## B1 holmium mononitride (001) surface, 4.8 Å thick
GGA-PBEsol results
mean distance to the nearest neighbour: 2.245 Å
distance between the film's outermost nuclei: 2.338 Å
shortest distance between two atoms: 2.245 Å